With PBE+D3(BJ), we obtain for a sheet of Fe2SSe (P4mm) (1-layer slab) (remark: doubtful) an average nearest-neighbor distance ⟨dNN⟩ of 2.191 Å, a thickness between the outermost atoms of 2.604 Å and a unit-cell parameter a of 3.609 Å.
Calculations on a sheet of epsilon-InSe (2-layer) with r2SCAN meta-GGA yield a valence band maximum below the vacuum level of 5.92 eV.
Calculations on the Fe2GeSi (100) surface (P2_1) (t_film = 9.1 Å) with DFT (PBE) yield an average DOS within approximately ±0.2 eV of the Fermi level of 0.914 states/eV per atom, a spin polarization ratio near the Fermi energy of -41.92 % and a highest spin magnetic moment among all atomic sites of 2.020 Bohr magnetons.
With MACE-MPA-0 (machine-learned potential), we obtain for the CsCl-type AgSc (110) surface (t_film = 9.7 Å) a surface energy γ of 1.05 J/m^2.